Simulation summary

Calculations on an In atom (bonded to 5 O; to 6 O without the defect; 2.58 Å from the defect) at an O vacancy holding one H (charge -1; as H on metal; the missing O was bonded to 2 In, 1 Ga and 1 Zn; nearest metals Zn at 1.9 Å, Ga at 2.0 Å, In at 2.6 Å, In at 2.8 Å and Ga at 3.2 Å) in amorphous InGaZnO4 of low density (5.53 g/cm³) with r²SCAN (remark: such values missed their lab check, which had only other elements; a learned potential made the glass; metals trap two of the electrons, and in HSE06 such forms are almost never as stable as charge +1) yield a ¹¹⁵In nuclear quadrupole coupling constant (C_Q) of 234 MHz and a quadrupolar asymmetry of 0.13.
Calculations on an In atom (neighbours O at 2.09, 2.10, 2.15, 2.17 and 2.27 Å; H at 2.13 Å; nearest metal Ga at 3.02 Å; 2.13 Å from the defect) at interstitial H (charge -1; as H on metal; nearest metals In at 2.1 Å, In at 2.2 Å, In at 2.2 Å, In at 2.9 Å and Zn at 2.9 Å) in amorphous In-Ga-Zn oxide (In:Ga:Zn = 5:1:6) with r²SCAN (remark: such values missed their lab check, which had only other elements; a learned potential made the glass; usually not the lowest form at this charge) yield a ¹¹⁵In nuclear quadrupole coupling constant (C_Q) of -189 MHz and a quadrupolar asymmetry of 0.59.